At the MACE-MPA-0 (machine-learned potential) level, a (0 0 1)-oriented CaSeO₄ surface [No. 88] (film thickness 11.6 Å) shows a γ_surf of 0.33 J m⁻².